Simulation summary

Formula & System & Functional & Remark & Enthalpy relative to the separated reactants at 298 K [kJ mol⁻¹] \\
\hline
product complex (PC) for the ligand exchange SnH(CH$_3$)$_3$(g) + AlH$_3$(g) → SnH$_2$(CH$_3$)$_2$(g) + AlH$_2$(CH$_3$)(g) & 2S+1 = 1 & ωB97M-V//ωB97X-D3(BJ) & not checked against measurements & -56.9 \\
the reactant complex of the gas-phase protolysis AlH(CH3)(NH2) + NH3 → AlH(NH2)2 + CH4 & singlet & ωB97M-V//ωB97X-D3(BJ) & not checked against measurements & -85.9 \\
reactant complex of the gas-phase oxidative addition Ru(Me-amd)2(CO) + SiH2Cl2 → Ru(Me-amd)2(SiH2Cl)Cl(CO) & singlet; Me-amd: N,N'-dimethylacetamidinate & r2SCAN-D4//ωB97X-D3(BJ) & not checked against measurements & -136.8 \\
pre-reaction complex of the gas-phase insertion HfI$_4$ + SiHCl → Hf(SiHClI)I$_3$ & 2S+1 = 1 & PBE0-D3(BJ)//ωB97X-D3(BJ) & not checked against measurements & -92.6 \\
product complex of the gas-phase ligand exchange Ni(dmap)2 + AlH3 → NiH(dmap) + AlH2(dmap) & singlet; dmap: 1-dimethylamino-2-propoxide & ωB97M-V//ωB97X-D3(BJ) & not checked against measurements; spin-contaminated & -289.2 \\
the reactant complex of the gas-phase abstraction YCl3 + SiCl3 → YCl2 + SiCl4 & doublet & r2SCAN-D4//ωB97X-D3(BJ) & not checked against measurements & -65.8 \\
reactant complex of the gas-phase ligand exchange Ni(tmeda)Cl2 + Al(CH3)3 → Ni(tmeda)(CH3)Cl + Al(CH3)2Cl & triplet; tmeda: tetramethylethylenediamine & PW6B95-D3(BJ)//ωB97X-D3(BJ) (ωB97X-V for some structures) & not checked against measurements & -77.7 \\
entrance-channel complex of the gas-phase VCl$_4$ + SiH$_3$N(CH$_3$)$_2$ → V(N(CH$_3$)$_2$)Cl$_3$ + SiH$_3$Cl exchange reaction & doublet spin state & PBE0-D3(BJ)//ωB97X-D3(BJ) & not checked against measurements & -45.9 \\
product complex (PC) for the ligand exchange WHF$_5$(g) + AlH$_3$(g) → WH$_2$F$_4$(g) + AlH$_2$F(g) & 2S+1 = 1 & ωB97M-V//ωB97X-D3(BJ) & not checked against measurements & -255.0 \\
the reactant complex of the gas-phase abstraction Ru(dmbd)(CO)3 + F → Ru(CH3C(CH2)C(CH2)CH2)(CO)3 + HF & doublet; dmbd: 2,3-dimethylbutadiene & r2SCAN-D4//ωB97X-D3(BJ) & not checked against measurements & -210.6 \\
product complex of the gas-phase ligand exchange Ni(CH2CHCH2)Cp + SiH2I2 → NiCpI + SiH2ICH2CHCH2 & 2S+1 = 1 & r2SCAN-D4//ωB97X-D3(BJ) & not checked against measurements & -62.0 \\
the reactant complex of the gas-phase ligand exchange Ti(CH3CH(CH3)O)4 + SiH2Cl2 → Ti(CH3CH(CH3)O)3Cl + SiH2ClOCH(CH3)2 & singlet & ωB97M-V//ωB97X-D3(BJ) & not checked against measurements & -30.1 \\